With DFT-r2SCAN, we obtain for TiRu2NbO8 (titanium ruthenium niobium oxide) [Cmmm] a density of states within about 0.4 eV of the Fermi level of 0.355 states/eV per atom, a spin polarisation near the Fermi level of -68.89 % and a largest spin moment on one atom of 0.893 μB.

Calculations on As on the Si site (site 2 of 9) in GeSi9C2 [P3m1] (11.1% As) with GFN1-xTB (tight binding) yield a density of states within about 0.4 eV of the Fermi level of 0.245 states/eV per atom.

Calculations on Nb on the W site (site 2 of 2) in TaW2MoP4 (tantalum tungsten molybdenum phosphide) [Pmm2] (25% Nb) with DFT-r2SCAN yield a density of states within about 0.4 eV of the Fermi level of 0.406 states/eV per atom.

Calculations on a neutral missing Si atom (next to 3 Co and 1 Ni) in V2CoNiSi2 (vanadium cobalt nickel silicide) [R3m] (24-atom cell) with DFT-PBEsol (remark: doubtful) yield a density of states within about 0.4 eV of the Fermi level of 0.410 states/eV per atom.

With PBE+D3(BJ), we obtain for Pb substituting for Mg in MgAl4 [P-1] (1 in 7) a density of states within about 0.4 eV of the Fermi level of 0.392 states/eV per atom.

Calculations on Nb on the Ta site in TaWSe4 (tantalum tungsten selenide) [P-6m2] (1 in 4) with r²SCAN+rVV10 yield a density of states within about 0.4 eV of the Fermi level of 0.344 states/eV per atom.

With GFN1-xTB (tight binding), we obtain for a neutral missing Ti atom in tistarite (titanium sesquioxide) (40-atom cell) a density of states within about 0.4 eV of the Fermi level of 1.201 states/eV per atom.

With DFT-PBE, we obtain for TaNbSi2C4 [P3m1] a density of states within about 0.4 eV of the Fermi level of 0.370 states/eV per atom.

Calculations on a neutral native Si interstitial in Ta2SiGe [Imm2] (32-atom cell) with r²SCAN+SOC yield a density of states within about 0.4 eV of the Fermi level of 0.409 states/eV per atom.

With DFT-PBEsol, we obtain for a neutral missing N atom (next to 3 Cr and 3 W) in W2MoCrN4 (tungsten molybdenum chromium nitride) [Cm] (24-atom cell) (remark: doubtful) a density of states within about 0.4 eV of the Fermi level of 0.508 states/eV per atom.

With DFT-PBE, we obtain for MnCoAlIn intermetallic [Imma] a density of states within about 0.4 eV of the Fermi level of 0.886 states/eV per atom, a spin polarisation near the Fermi level of -38.26 %, a largest spin moment on one atom of 2.588 μB and an energy of mixing from MnCoAl2 and MnCoIn2 in the P4/mmm structure of 109.3 meV/atom.

With DFT (LDA), we obtain for Hf2Mo2CN [Cmmm] a density of states within about 0.4 eV of the Fermi level of 0.599 states/eV per atom.